First-principles data

Formula & Space group & System & Theory & Remark & Result & experimental value \\
\hline
(010)-oriented orthorhombic potassium sulfocyanate surface & - & - & r²SCAN+rVV10 & - & surface energy γ 0.30 J/m^2 & - \\
PbZn26S27 & F-43m & - & r²SCANh & - & calculated density 4.25 g/cm³; energy above the convex hull of competing phases 32 meV/atom & - \\
MnAu$_4$ & #87 & - & DFT-r2SCAN & - & enthalpy of formation -0.20 eV/atom & - \\
(100)-oriented BaSc$_2$Bi$_2$O surface & #123 & slab: large & the study of adsorption in HSE06+D4 (starting from r²SCAN's structures) & at this coverage & adsorption energy of hydrogen from HSE06 with the D4 dispersion correction -0.52 eV & - \\
Ca$_2$BeSi$_2$O$_7$ & #113 & - & r²SCAN+rVV10 & - & compression modulus 121 GPa & - \\
orthorhombic PdSe2 & Pbca & start: HSE06 & G0W0@HSE06 & - & lowest direct HSE06+G0W0 bandgap 1.37 eV; minimum direct gap minus fundamental gap (G0W0 on HSE06) 0.64 eV & - \\
scandium(I) fluoride & #166 & - & DFT-r2SCAN & - & calculated density 3.76 g/cm³; cohesive energy E$_c$ 4.43 eV/atom; total DOS at the Fermi energy 0.49 per eV per atom & - \\
AgIn$_2$SbTe$_2$ & #8 & carriers: holes & HSE06 with spin-orbit coupling where it matters, averaged at 300 K, over all directions & - & ⟨m$_h$*⟩ (HSE06) 0.37 mₑ & - \\
(103)-oriented Mg$_2$CdZnSe$_4$ surface & #121 & - & r²SCAN+rVV10 & - & surface energy γ 0.71 J/m^2 & - \\
BiInTe & Pnma & (100) surface & r²SCAN+rVV10 & - & IE (semilocal DFT) 5.32 eV; electron affinity χ from a semilocal functional 4.56 eV & - \\
alpha-silver antimony disulfide & #15 & - & DFT-r2SCAN & - & compression modulus 26 GPa & - \\
Heusler ScPd$_2$Sn & - & neutral Sn vacancy & DFT-r2SCAN & - & change in total supercell magnetisation on introducing a vacancy 0.00 Bohr magnetons & - \\
PdSiSe$_3$ & #12 & interstitial Ag atom & r²SCAN+rVV10, against HSE06's band edges & - & donor ionisation energy (E$_C$ − E$_D$) 0.17 eV; acceptor ionization energy 1.67 eV; deepest defect transition level, from the nearer of the VBM and CBM 0.17 eV & - \\
(011)-oriented Dy$_2$Ta$_3$Ge$_4$ surface & #14 & - & DFT-r2SCAN & - & work function Φ 3.62 eV & - \\
K2AuHg & P21/m & (20-1) surface & DFT-r2SCAN & - & surface energy γ 0.22 J/m^2 & - \\
Sr$_2$La$_2$O$_5$ & #63 & - & DFT-PBEsol & - & enthalpy of formation -3.12 eV/atom & - \\
(10$\bar{1}$10)-oriented Pb$_4$SnTe$_5$ surface & #166 & - & HSE06, as a correction to r²SCAN+rVV10 & - & ionization energy (HSE06) 4.53 eV; hybrid-functional (HSE06) electron affinity at the most stable facet 3.61 eV & - \\
CuAu2AsO4 & P1 & (001) surface & DFT-r2SCAN & may be polar & surface energy γ 0.46 J/m^2 & - \\
TaGa$_2$ & #63 & - & DFT-r2SCAN & - & modulus of rigidity (G) 97 GPa; Young modulus 241 GPa & - \\
(010)-oriented Sc$_5$Te$_2$ surface & #63 & - & RPBE & - & RPBE adsorption energy of N -0.84 eV & - \\
BaSrNiWO$_6$ & #129 & ion: Cu, by: interstitial, directions: 1 & r²SCAN+U (on a learned potential's structures, which DFT didn't relax again where its forces were small, with any size correction from that potential's own relaxations) & here with no correction for the supercell's size & migration energy E$_m$ of Cu_i along the easiest route 0.813 eV & - \\
strontium pyrotantalate & #63 & - & a search for hops corrected in HSE06 (with a learned potential, which alone relaxed some or all structures) & - & HSE06 migration barrier of interstitial Cu along the lowest-energy path 0.323 eV & - \\
MAX-phase Zr$_2$InN & - & - & DFT-r2SCAN & - & calculated density 7.40 g/cm³; energy above the convex hull of competing phases -18 meV/atom; total DOS at the Fermi energy 0.40 per eV per atom & density = 7.53 g/cm³ (theoretical density from lattice parameters) \\
Ba$_2$V$_3$O$_9$ & #4 & - & DFT-HSE06 & - & highest magnetic moment on any atom 0.70 Bohr magnetons; μ_0M_s 0.00 T; energy by which FM order is favored over the best competing order -2 meV per magnetic atom & - \\
Ga$_3$O$_3$(AsO$_4$) & #160 & - & r²SCANh & - & enthalpy of formation -1.85 eV/atom & - \\
ZrSe3 & P21/m & - & r²SCAN+D4 & - & compression modulus 34 GPa & - \\
HgTa$_2$O$_6$ & #60 & - & r²SCAN+rVV10 & - & net magnetic moment μ 0.00 μB/atom & - \\
AuSeO$_3$ & #2 & - & DFT-HSE06 & - & calculated direct gap E$_g$^dir 2.91 eV; calculated band gap including spin-orbit coupling 2.47 eV; calculated density 5.59 g/cm³; energy above the convex hull of competing phases 3 meV/atom & - \\
dirubidium tungstate & #12 & - & DFT-r2SCAN & - & calculated E$_g$ 5.22 eV & - \\
S12A7 & #82 & Rb substitutional on Sr & r²SCAN, against HSE06's band edges & - & acceptor ionization energy 1.28 eV; deepest defect transition level, from the nearer of the VBM and CBM 1.28 eV; defect-related photoluminescence (PL) peak energy 0.24 eV; classical capture barrier 0.01 eV & - \\
Zn2InGaO5 & P63/mmc & (11-20) surface & the study of adsorption in HSE06 (starting from r²SCAN's structures) & - & hydrogen adsorption energy calculated with the HSE06 hybrid functional -0.418 eV & - \\
Al3Ag2Pr (11-21) & P6/mmm, hexagonal & - & DFT-r2SCAN & - & surface energy γ 1.18 J/m^2 & - \\